crystal & space group & method & mean atomic volume [Å³/atom] \\
\hline
tetragonal TiRu2NiSi2 & No. 99 & r2SCAN & 12.7 \\